Relaxed structures from a DFT study of the aqueous oxidation of the Si-Ge bond of SiH2(GeH3)-GeH3 (a cluster model of SiGe) by HO2⁻; 1 further explicit water, multistep oxidation

They can include metastable forms and fragments. Learned potentials proposed many of the starting structures.

The reactants' complex (2 Ge, 11 H, 3 O and 1 Si atoms, charge -1, singlet), relaxed in B3LYP-D4 in a continuum of water:
17
pbc="F F F"
Ge -2.051 -0.679 1.421
Si -0.895 1.284 0.7
Ge -0.477 1.174 -1.649
O 2.943 -0.699 -1.624
O 2.809 0.064 -0.371
O 1.899 -1.676 1.276
H -1.249 -1.945 1.052
H -3.427 -0.774 0.729
H -2.277 -0.682 2.948
H 0.381 1.424 1.449
H -1.729 2.482 0.994
H 0.522 2.255 -2.112
H 0.088 -0.208 -2.043
H -1.796 1.37 -2.428
H 2.055 -0.631 -2.016
H 2.245 -0.972 0.605
H 0.96 -1.786 1.07

The products' complex (2 Ge, 11 H, 3 O and 1 Si atoms, charge -1, singlet), relaxed in B3LYP-D4 in a continuum of water:
17
pbc="F F F"
Ge 1.6 -1.238 -1.673
Si 0.878 1.036 -1.354
Ge -0.969 -1.101 1.894
O -1.614 -1.027 0.206
O -0.661 1.151 -0.906
O -1.313 2.668 1.151
H 1.674 -2.061 -0.364
H 0.664 -2.028 -2.623
H 3.015 -1.315 -2.307
H 1.834 1.639 -0.367
H 1.173 1.729 -2.651
H -1.145 -2.564 2.331
H -1.793 -0.15 2.787
H 0.512 -0.681 1.886
H -1.276 -0.191 -0.249
H -1.528 2.05 1.865
H -1.052 2.083 0.374

An intermediate (2 Ge, 11 H, 3 O and 1 Si atoms, charge -1, singlet), relaxed in B3LYP-D4 in a continuum of water:
17
pbc="F F F"
Ge -0.551 -2.723 0.53
Si -0.353 -0.174 0.706
Ge -0.54 0.045 -1.688
O -0.193 1.684 0.733
O 0.013 2.191 2.09
O 1.91 2.773 -0.627
H 0.52 -3.51 -0.307
H -0.45 -3.452 1.92
H -1.886 -3.33 -0.036
H -1.55 -0.15 1.596
H 0.968 -0.334 1.39
H -1.823 -0.676 -2.173
H 0.641 -0.699 -2.362
H -0.57 1.467 -2.305
H 0.949 1.977 2.263
H 1.132 2.366 -0.168
H 1.783 2.545 -1.56
